According to r2SCAN+rVV10, AuAc4S7 in C2/m has a principal EFG component Vzz at the Au site of 31.7 ×10²¹ V/m², an EFG asymmetry parameter η at the Au site of 0.88, an absolute value of the nuclear quadrupole coupling constant of gold of 419 MHz and a highest nuclear quadrupole resonance frequency of gold of 235 MHz.
According to r²SCAN, Au4Am in I4/mmm has a principal EFG component Vzz at the Au site of -16.1 ×10²¹ V/m², an EFG asymmetry parameter η at the Au site of 0.51, an absolute value of the nuclear quadrupole coupling constant of gold of 213 MHz and a highest nuclear quadrupole resonance frequency of gold of 111 MHz.
At the r²SCAN level, Ag2AuZn2 in C2/m shows a principal EFG component Vzz at the Au site of 3.28 ×10²¹ V/m², an EFG asymmetry parameter η at the Au site of 0.53, an absolute value of the nuclear quadrupole coupling constant of gold of 43.4 MHz and a highest nuclear quadrupole resonance frequency of gold of 22.7 MHz.
At the r2SCAN+rVV10 level, GaSrBa in I4mm shows a principal EFG component Vzz at the Ba site of -1.14 ×10²¹ V/m², an EFG asymmetry parameter η at the Ba site of 0.00, an absolute value of the nuclear quadrupole coupling constant of barium of 6.50 MHz, a highest nuclear quadrupole resonance frequency of barium of 3.25 MHz, a principal EFG component Vzz at the Sr site of 3.73 ×10²¹ V/m² and an EFG asymmetry parameter η at the Sr site of 0.00.
At the r2SCAN+rVV10 level, C12H10Br2HgN2 in P-1 shows a principal EFG component Vzz at the Hg site of -17.9 ×10²¹ V/m², an EFG asymmetry parameter η at the Hg site of 0.37, an absolute value of the nuclear quadrupole coupling constant of mercury of 168 MHz and a highest nuclear quadrupole resonance frequency of mercury of 85.7 MHz.
At the r²SCAN level, TiAuZn6 in P4/mmm shows a principal EFG component Vzz at the Au site of -4.82 ×10²¹ V/m² and an EFG asymmetry parameter η at the Au site of 0.00.
At the r2SCAN+rVV10 level, Bi3Au3Sr in P6_3/m shows a principal EFG component Vzz at the Au site of 22.1 ×10²¹ V/m² and an EFG asymmetry parameter η at the Au site of 0.28.
According to r²SCAN, Au2NdSi2 in I4/mmm has a principal EFG component Vzz at the Au site of -11.9 ×10²¹ V/m², an EFG asymmetry parameter η at the Au site of 0.00, an absolute value of the nuclear quadrupole coupling constant of gold of 158 MHz, a highest nuclear quadrupole resonance frequency of gold of 79.0 MHz and a principal EFG component Vzz at the Si site of 0.51 ×10²¹ V/m².
At the r²SCAN level, NiCuAu in C2/m shows a principal EFG component Vzz at the Au site of 8.74 ×10²¹ V/m², an EFG asymmetry parameter η at the Au site of 0.12, an absolute value of the nuclear quadrupole coupling constant of gold of 116 MHz and a highest nuclear quadrupole resonance frequency of gold of 58.0 MHz.
At the r²SCAN level, Os2Np in Fd-3m shows a principal EFG component Vzz at the Os site of -25.1 ×10²¹ V/m², an EFG asymmetry parameter η at the Os site of 0.00, an absolute value of the nuclear quadrupole coupling constant of osmium of 522 MHz and a highest nuclear quadrupole resonance frequency of osmium of 261 MHz.
According to r²SCAN, OsAgNaCl6 in P-31c has a principal EFG component Vzz at the Os site of 35.8 ×10²¹ V/m², an EFG asymmetry parameter η at the Os site of 0.12, an absolute value of the nuclear quadrupole coupling constant of osmium of 745 MHz, a highest nuclear quadrupole resonance frequency of osmium of 373 MHz and an EFG asymmetry parameter η at the Cl site of 0.24.
According to r²SCAN, In4AuCu2 in R-3m has a principal EFG component Vzz at the Au site of -23.5 ×10²¹ V/m² and an EFG asymmetry parameter η at the Au site of 0.01.
At the r²SCAN level, IrRuLa4 in Cmmm shows a principal EFG component Vzz at the Ir site of 8.65 ×10²¹ V/m² and an EFG asymmetry parameter η at the Ir site of 0.04.
According to r²SCAN, Ag2PtSc3 in P4/mmm has a principal EFG component Vzz at the Pt site of -6.26 ×10²¹ V/m² and an EFG asymmetry parameter η at the Pt site of 0.00.
At the r²SCAN level, Au4Ba2Ge5 in Fmmm shows a principal EFG component Vzz at the Au site of -13.6 ×10²¹ V/m² and an EFG asymmetry parameter η at the Au site of 0.83.
According to r²SCAN, Nb2RuAu in I4/mmm has a principal EFG component Vzz at the Au site of 2.70 ×10²¹ V/m², an EFG asymmetry parameter η at the Au site of 0.00, an absolute value of the nuclear quadrupole coupling constant of gold of 35.7 MHz and a highest nuclear quadrupole resonance frequency of gold of 17.9 MHz.
At the r²SCAN level, AlIr2Sc4 in R-3m shows a principal EFG component Vzz at the Ir site of 6.25 ×10²¹ V/m², an EFG asymmetry parameter η at the Ir site of 0.00, an absolute value of the nuclear quadrupole coupling constant of iridium of 123 MHz and a highest nuclear quadrupole resonance frequency of iridium of 61.6 MHz.
According to r²SCAN, Mg2PtCu in Pmmm has a principal EFG component Vzz at the Pt site of -12.0 ×10²¹ V/m² and an EFG asymmetry parameter η at the Pt site of 0.63.
At the r²SCAN level, Y3PtIn5 in P-62m shows a principal EFG component Vzz at the Pt site of 1.04 ×10²¹ V/m² and an EFG asymmetry parameter η at the Pt site of 0.00.
According to r²SCAN, Ir3RhCo4 in C2/m has a principal EFG component Vzz at the Rh site of 1.92 ×10²¹ V/m².
According to r²SCAN, Au3IrSr6 in P2_1/c has a principal EFG component Vzz at the Ir site of 2.41 ×10²¹ V/m², an EFG asymmetry parameter η at the Ir site of 0.80, an absolute value of the nuclear quadrupole coupling constant of iridium of 47.5 MHz and a highest nuclear quadrupole resonance frequency of iridium of 26.2 MHz.
At the r²SCAN level, Pt2ZnIn2 in P-3m1 shows a principal EFG component Vzz at the Pt site of -3.96 ×10²¹ V/m² and an EFG asymmetry parameter η at the Pt site of 0.00.
According to r²SCAN, LaPdPt2 in R-3m has a principal EFG component Vzz at the Pt site of -27.2 ×10²¹ V/m² and an EFG asymmetry parameter η at the Pt site of 0.62.
According to r²SCAN, IrAuSb4 in P21/c has a principal EFG component Vzz at the Ir site of -8.16 ×10²¹ V/m², an EFG asymmetry parameter η at the Ir site of 0.80, an absolute value of the nuclear quadrupole coupling constant of iridium of 161 MHz, a highest nuclear quadrupole resonance frequency of iridium of 88.6 MHz, a principal EFG component Vzz at the Au site of -4.05 ×10²¹ V/m² and an EFG asymmetry parameter η at the Au site of 0.68.